Nb on free-standing 1L h-BN with an H-passivated single-ring hexavacancy, one H on each of its 6 edge atoms, as adsorbed; r²SCAN+rVV10; Bader charge of Nb 0.78 e; Nb magnetic moment (Hirshfeld) 2.49 μB; total magnetic moment 3 μB; shortest niobium–hydrogen distance 1.89 Å; shortest niobium–nitrogen distance 2.27 Å; shortest niobium–boron distance 2.38 Å